First-principles data

compound & symmetry & functional & volume [Å³/atom] \\
\hline
rhombohedral Mg$_2$FeCo$_3$ & R-3m & DFT-r2SCAN & 13.6 \\
orthorhombic YNiPd & Imma & DFT-r2SCAN & 16.9 \\